Simulation summary

## solid Sn(C4H10Se)2Cl4 (C4H10Se has SMILES CC[Se]CC), molecular crystal, space group P21/c, 2 formula units per primitive cell
rev-vdW-DF2 results
mass per unit volume: 2.137 g/cm³
cell edge length parallel to the unique axis: 11.525 Å
wavenumber of the lowest-lying optical phonon at the Brillouin zone center: 16 cm-1

## t-phase HfO2 (space group P42/nmc) with 3.12 cation% Si and 3.12 cation% Sn, zero stress, one Hf30SiSnO64 special quasirandom structure (SQS)
r2SCAN+rVV10 results
remark: the tetragonal cell is distorted, and is tetragonal only on average
volumetric mass density: 10.230 g/cm³
effective frequency of the polar lattice vibrations: 247 cm-1

## trimolybdenum silicide (Mo3Si) [Pm-3n, cubic], random substitution of molybdenum by silicon, concentration 16% on the molybdenum sublattice, 12.0 per 100 sites overall
DFT (PBEsol) results
crystallographic density Dx: 8.29 g/cm³
relative volume difference from the pristine crystal with the same number of sites (uncertain by 0.5 percentage points or more): -0.4 %

## wurtzite AlN with Zn on 8.33% of the cation sites and Zr on 8.33% of the cation sites, (0001) film at 0% biaxial strain, one quasi-random Al40Zn4Zr4N48 cell
r2SCAN+rVV10 results
volumetric mass density: 3.785 g/cm³
effective polar phonon frequency normal to the c axis: 628 cm-1
effective IR-active phonon frequency for E ∥ c: 529 cm-1

## am-NbN, nonmagnetic calculation
r2SCAN meta-GGA results
remark: not checked against measurements; a learned potential made the glass
mass density (ρm): 7.47 g/cm³
density of states at the Fermi level: 0.36 states/(eV atom)

## w-GaN:In with In at 50% of cation sites, zero stress, one Ga24In24N48 special quasirandom structure (SQS)
r2SCAN+rVV10 results
volumetric mass density: 6.659 g/cm³
effective polar phonon frequency normal to the c axis: 502 cm-1
effective IR-active phonon frequency for E ∥ c: 478 cm-1

## P21/c monoclinic phase of HfO2 with Y dopants at 6.25% of cation sites and charge-neutralizing O vacancies at 1.56% of sites, in-plane lattice fixed to the polar phase's (001) plane at +3% biaxial strain, most stable orientation of this phase, one Hf30Y2O63 special quasirandom structure
r2SCAN+rVV10 results
volumetric mass density: 9.648 g/cm³
effective frequency of the polar lattice vibrations: 333 cm-1

## P21/c monoclinic phase of ZrO2 with Ga dopants at 6.25% of cation sites and charge-neutralizing O vacancies at 1.56% of sites, in-plane lattice fixed to the polar phase's (001) plane at -3% biaxial strain, most stable orientation of this phase, one Zr30Ga2O63 special quasirandom structure
r2SCAN+rVV10 results
volumetric mass density: 6.002 g/cm³
effective frequency of the polar lattice vibrations: 365 cm-1